First-principles data

Ba2MgF6 [#139], (001) in-plane biaxial strain of +1.5%; DFT (PBEsol); frequency of the lowest Γ-point optical mode (negative values denote imaginary frequencies): 67.25 1/cm; average high-frequency dielectric constant: 2.547; orientationally averaged refractive index in the long-wavelength limit: 1.596; birefringence (ne − no): -0.017
NbCo2Cu [#225], (001) in-plane biaxial strain of -1.5%; DFT (r2SCAN); frequency of the lowest Γ-point optical mode (negative values denote imaginary frequencies): 205.4 1/cm
ordered Rb0.5Li0.5O3 [#12]; MACE-MPA-0 (machine-learned potential) (remark: doubtful: it relaxed to a cell whose proportions differ from the given one's by over 8%); frequency of the lowest Γ-point optical mode (negative values denote imaginary frequencies): -63.89 1/cm
HgZn3Se2Te2 [#160], under uniaxial strain of +1% in the [1-100] direction; Stillinger-Weber (force field); frequency of the lowest Γ-point optical mode (negative values denote imaginary frequencies): 37.25 1/cm
Zr2TiC [#187]; DFT (PBEsol); frequency of the lowest Γ-point optical mode (negative values denote imaginary frequencies): 33.91 1/cm
CaMn2O8 [#164]; rVV10; frequency of the lowest Γ-point optical mode (negative values denote imaginary frequencies): 52.23 1/cm
RhAg4 [#87], under uniaxial strain of +2.4% in the [001] direction; hybrid DFT (HSE06); frequency of the lowest Γ-point optical mode (negative values denote imaginary frequencies): 103.6 1/cm
Ge4Si3C [#6], -3.6% (100) biaxial strain, out-of-plane dimension fixed; DFT (r2SCAN); frequency of the lowest Γ-point optical mode (negative values denote imaginary frequencies): 51.62 1/cm
Pb5SnTe6 [#12]; GFN1-xTB (tight binding); frequency of the lowest Γ-point optical mode (negative values denote imaginary frequencies): 37.61 1/cm
Cu2HgBrCl2I [P1], +1.6% biaxial strain in the (001) plane, other dimensions held; GFN1-xTB (tight binding); frequency of the lowest Γ-point optical mode (negative values denote imaginary frequencies): 47.90 1/cm
WRu2Cu [#225]; DFT (r2SCAN); frequency of the lowest Γ-point optical mode (negative values denote imaginary frequencies): 141.1 1/cm
TiPd3Au2 [Cmmm]; hybrid DFT (HSE06); frequency of the lowest Γ-point optical mode (negative values denote imaginary frequencies): 82.55 1/cm
Sr2TeI2 [#164], +2% (0001) biaxial strain, out-of-plane dimension fixed; DFT (LDA); frequency of the lowest Γ-point optical mode (negative values denote imaginary frequencies): 44.61 1/cm
Sb2O3 [#14], (010) in-plane biaxial strain of -1.2%; r²SCAN+D3(BJ) (remark: doubtful: it relaxed to a cell whose proportions differ from the given one's by over 8%); frequency of the lowest Γ-point optical mode (negative values denote imaginary frequencies): 19.68 1/cm
Zn5NiO6 [#12], +4.5% [100]/[010] shear strain; DFT (r2SCAN); frequency of the lowest Γ-point optical mode (negative values denote imaginary frequencies): 132.8 1/cm
ordered In0.2Al0.8Sb [#160]; DFT (r2SCAN); frequency of the lowest Γ-point optical mode (negative values denote imaginary frequencies): 32.37 1/cm; average lattice thermal conductivity at 300 K: 21.85 W/m·K; κ_lat ⊥ c at 300 K: 26.61 W/m·K; average κL at 300 K (isotopically pure): 22.40 W/m·K